Computed values

According to HSE06 on r2SCAN geometries, an O atom (bonded to 2 In and 1 Ga; 3.44 Å from the defect) at an O vacancy (charge +2; the missing O was bonded to 1 In and 2 Ga; nearest metals In at 2.3 Å, Ga at 2.5 Å, Zn at 2.9 Å, Ga at 3.1 Å and Ga at 3.5 Å) in a-InGaZnO4 at a low density of 5.53 g/cm³ (remark: such values missed their lab check; a learned potential made the glass) has a ¹⁷O NMR quadrupolar coupling parameter C_Q of 5.24 MHz.